According to rev-vdW-DF2 on r²SCAN+rVV10 geometries, one N2 molecule in amorphous-phase As2Se3 (at the bottleneck of one simulation cell, centered 2.2 Å from the nearest atom of the unperturbed glass, shortest guest–host contact N···As 2.96 Å) (remark: not checked against measurements; a learned potential made the glass; a lower path may be missing) has a barrier to permeation (highest point of the easiest path through the glass, relative to the free gas) of 0.67 eV and a barrier to diffusion (highest point of the easiest path through the glass, relative to the lowest site) of 0.80 eV.

At the r²SCAN+rVV10 level, one He atom in amorphous-phase Y2O3 (at one cell's bottleneck, in a ring of 3 Y and 3 O atoms, centred 1.68 Å from the nearest atom of the undisturbed glass, closest contact He to O 2.08 Å) (remark: not checked against measurements; a learned potential made the glass; bonds of the glass change) shows a barrier to permeation (highest point of the easiest path through the glass, relative to the free gas) of 1.43 eV, a barrier to diffusion (highest point of the easiest path through the glass, relative to the lowest site) of 1.28 eV and a zero-point correction to the barrier to permeation of 0.09 eV.

According to PBE0-D3(BJ) on r²SCAN+rVV10 geometries, one H2 molecule in amorphous Sc2O3 (remark: not checked against measurements; a learned potential made the glass; for the intact gas, which may also react with the glass; in some cells the top is approximate, as no saddle converged, or a lower path may be missing) has a barrier to permeation (highest point of the easiest path through the glass, relative to the free gas, median over 5 cells) of 1.83 eV and a barrier to diffusion (highest point of the easiest path through the glass, relative to the lowest site, median over 5 cells) of 1.39 eV.

At the rev-vdW-DF2 on r²SCAN+rVV10 geometries level, one Kr atom in amorphous GeS2 (at one cell's bottleneck, centred 1.85 Å from the nearest atom of the undisturbed glass, closest contact Kr to S 3.29 Å) (remark: not checked against measurements; a learned potential made the glass) shows a barrier to permeation (highest point of the easiest path through the glass, relative to the free gas) of 0.66 eV and a barrier to diffusion (highest point of the easiest path through the glass, relative to the lowest site) of 0.70 eV.

At the PBE0-D3(BJ) on r²SCAN+rVV10 geometries level, one N2 molecule in amorphous SiOₓ with x = 1.75 (modelled as Si40O70) (at one cell's bottleneck, in a ring of 7 Si and 7 O atoms, centred 1.9 Å from the nearest atom of the undisturbed glass, closest contact N to O 2.51 Å) (remark: not checked against measurements; the glass is a bond-switching model) shows a barrier to permeation (highest point of the easiest path through the glass, relative to the free gas) of 1.30 eV and a barrier to diffusion (highest point of the easiest path through the glass, relative to the lowest site) of 1.55 eV.

At the PBE0-D3(BJ) on r²SCAN+rVV10 geometries level, one NH3 molecule in amorphous Si44O66 (SiOₓ, x = 1.5) (at the bottleneck of one simulation cell, centered 2.77 Å from the nearest atom of the unperturbed glass, shortest guest–host contact H···O 2.32 Å) (remark: not checked against measurements; the glass is a bond-switching model; for the intact gas, which may also react with the glass; the gas only turns or shifts at the saddle; one of the path's saddles is unconfirmed, so the barrier may be too low) shows a barrier to permeation (highest point of the easiest path through the glass, relative to the free gas) of 0.05 eV and a barrier to diffusion (highest point of the easiest path through the glass, relative to the lowest site) of 0.77 eV.

At the r²SCAN on r²SCAN+rVV10 geometries level, one triplet O2 molecule in amorphous-phase Y2Si2O7 (at one cell's bottleneck, in a ring of 2 Y, 3 Si and 5 O atoms, centred 1.61 Å from the nearest atom of the undisturbed glass, closest contact O to O 2.32 Å) (remark: not checked against measurements; a learned potential made the glass; bonds of the glass change; the search can miss sites where the gas takes an electron or reacts; a lower path may be missing) shows a barrier to permeation (highest point of the easiest path through the glass, relative to the free gas) of 3.40 eV and a barrier to diffusion (highest point of the easiest path through the glass, relative to the lowest site) of 3.09 eV.

At the PBE0-D3(BJ) on r²SCAN+rVV10 geometries level, one Ar atom in hydrogenated amorphous silicon carbonitride (SiCN:H) with 21% H (modelled as Si46N32C26H28) (at one cell's bottleneck, in a ring of 10 Si, 6 C and 4 N atoms, centred 1.69 Å from the nearest atom of the undisturbed glass, closest contact Ar to H 2.24 Å) (remark: not checked against measurements; the glass is a bond-switching model) shows a barrier to permeation (highest point of the easiest path through the glass, relative to the free gas) of 0.78 eV and a barrier to diffusion (highest point of the easiest path through the glass, relative to the lowest site) of 0.94 eV.

At the r²SCAN+rVV10 level, one HCl molecule in amorphous-phase TiSi2O6 (remark: not checked against measurements; a learned potential made the glass; for the intact gas, which may also react with the glass; in some cells counted from a lower form of the glass) shows a barrier to permeation (highest point of the easiest path through the glass, relative to the free gas, median over 5 cells) of 1.37 eV, a barrier to permeation with zero-point energy (highest point of the easiest path through the glass, relative to the free gas, median over 5 cells) of 1.44 eV, a barrier to diffusion (highest point of the easiest path through the glass, relative to the lowest site, median over 5 cells) of 1.82 eV and a barrier to diffusion with zero-point energy (highest point of the easiest path through the glass, relative to the lowest site, median over 5 cells) of 1.84 eV.

According to PBE0-D3(BJ) on r²SCAN+rVV10 geometries, one Ne atom in amorphous-phase Al2SiO5 (at one cell's bottleneck, in a ring of 3 Al, 3 Si and 6 O atoms, centred 1.65 Å from the nearest atom of the undisturbed glass, closest contact Ne to O 2.29 Å) (remark: not checked against measurements; a learned potential made the glass; bonds of the glass change) has a barrier to permeation (highest point of the easiest path through the glass, relative to the free gas) of 1.11 eV and a barrier to diffusion (highest point of the easiest path through the glass, relative to the lowest site) of 1.19 eV.

At the PBE0-D3(BJ) on r²SCAN+rVV10 geometries level, one Ne atom in amorphous-phase HfAl2O5 (at the bottleneck of one simulation cell, centered 1.75 Å from the nearest atom of the unperturbed glass, shortest guest–host contact Ne···Al 2.02 Å) (remark: not checked against measurements; a learned potential made the glass; bonds of the glass change; what the saddle joins is unconfirmed; the barrier is only a lower bound for its path) shows a barrier to permeation (highest point of the easiest path through the glass, relative to the free gas) of 3.52 eV and a barrier to diffusion (highest point of the easiest path through the glass, relative to the lowest site) of 2.87 eV.

At the PBE0-D3(BJ) on r²SCAN+rVV10 geometries level, one He atom in amorphous-phase Ta3N5 (at one cell's bottleneck, in a ring of 4 Ta and 4 N atoms, centred 1.84 Å from the nearest atom of the undisturbed glass, closest contact He to N 2.04 Å) (remark: not checked against measurements; a learned potential made the glass; bonds of the glass change) shows a barrier to permeation (highest point of the easiest path through the glass, relative to the free gas) of 1.85 eV and a barrier to diffusion (highest point of the easiest path through the glass, relative to the lowest site) of 1.58 eV.

According to r²SCAN+rVV10, one N2 molecule in silicon-rich amorphous SiN:H network in which H makes up 13% of the atoms (Si52N56H16 cell) (remark: not checked against measurements; the glass is a bond-switching model; for the intact gas, which may also react with the glass; may be too low, as a cell with no path isn't counted; in some cells the gas reacts beyond the saddle, or the gas is partly an ion, which semilocal DFT favours) has a barrier to permeation (highest point of the easiest path through the glass, relative to the free gas, median over 3 cells) of 4.28 eV, a barrier to permeation with zero-point energy (highest point of the easiest path through the glass, relative to the free gas, median over 3 cells) of 4.35 eV, a barrier to diffusion (highest point of the easiest path through the glass, relative to the lowest site, median over 3 cells) of 4.44 eV and a barrier to diffusion with zero-point energy (highest point of the easiest path through the glass, relative to the lowest site, median over 3 cells) of 4.48 eV.

According to r²SCAN+rVV10, one Xe atom in a-SiC:H with 42 at.% H (modeled as Si40C44H60) (at one cell's bottleneck, in a ring of 9 Si and 9 C atoms, centred 1.31 Å from the nearest atom of the undisturbed glass, closest contact Xe to H 2.27 Å) (remark: not checked against measurements; the glass is a bond-switching model) has a barrier to permeation (highest point of the easiest path through the glass, relative to the free gas) of 3.67 eV, a barrier to diffusion (highest point of the easiest path through the glass, relative to the lowest site) of 4.07 eV and a zero-point correction to the barrier to permeation of 0.02 eV.

According to r²SCAN+rVV10, one N2 molecule in amorphous-phase InGaZnO4 (remark: not checked against measurements; a learned potential made the glass; in some cells the gas reacts beyond the saddle, or the gas is partly an ion, which semilocal DFT favours, or a lower path may be missing, or what the saddle joins is unconfirmed, or the barrier is only a lower bound for its path, or one of the path's saddles is unconfirmed, so the barrier may be too low) has a barrier to permeation (highest point of the easiest path through the glass, relative to the free gas, median over 5 cells) of 3.77 eV, a barrier to permeation with zero-point energy (highest point of the easiest path through the glass, relative to the free gas, median over 5 cells) of 3.84 eV, a barrier to diffusion (highest point of the easiest path through the glass, relative to the lowest site, median over 5 cells) of 2.75 eV and a barrier to diffusion with zero-point energy (highest point of the easiest path through the glass, relative to the lowest site, median over 5 cells) of 2.74 eV.

At the PBE0-D3(BJ) on r²SCAN+rVV10 geometries level, one Ne atom in amorphous-phase Ga2O3 (at one cell's bottleneck, in a ring of 4 Ga and 4 O atoms, centred 1.59 Å from the nearest atom of the undisturbed glass, closest contact Ne to O 2.20 Å) (remark: not checked against measurements; a learned potential made the glass) shows a barrier to permeation (highest point of the easiest path through the glass, relative to the free gas) of 2.67 eV and a barrier to diffusion (highest point of the easiest path through the glass, relative to the lowest site) of 2.45 eV.

According to PBE0-D3(BJ) on r²SCAN+rVV10 geometries, one Ne atom in amorphous-phase Zr2Al2O7 (at one cell's bottleneck, in a ring of 4 Al, 1 Zr and 5 O atoms, centred 1.46 Å from the nearest atom of the undisturbed glass, closest contact Ne to O 2.18 Å) (remark: not checked against measurements; a learned potential made the glass; bonds of the glass change) has a barrier to permeation (highest point of the easiest path through the glass, relative to the free gas) of 2.72 eV and a barrier to diffusion (highest point of the easiest path through the glass, relative to the lowest site) of 2.29 eV.

At the PBE0-D3(BJ) on r²SCAN+rVV10 geometries level, one H2O molecule in amorphous-phase Hf2Si2O5N2 (at the bottleneck of one simulation cell, centered 1.18 Å from the nearest atom of the unperturbed glass, shortest guest–host contact H···O 1.79 Å) (remark: not checked against measurements; a learned potential made the glass; bonds of the glass change; for the intact gas, which may also react with the glass; the gas reacts beyond the saddle) shows a barrier to permeation (highest point of the easiest path through the glass, relative to the free gas) of 2.28 eV and a barrier to diffusion (highest point of the easiest path through the glass, relative to the lowest site) of 3.11 eV.

According to r²SCAN on r²SCAN+rVV10 geometries, one H2 molecule in amorphous ZnSnO3 (at one cell's bottleneck, centred 1.66 Å from the nearest atom of the undisturbed glass, closest contact H to O 1.68 Å) (remark: not checked against measurements; a learned potential made the glass; for the intact gas, which may also react with the glass; the gas reacts beyond the saddle; the energy may include a settling of the glass; a lower path may be missing) has a barrier to permeation (highest point of the easiest path through the glass, relative to the free gas) of 1.95 eV.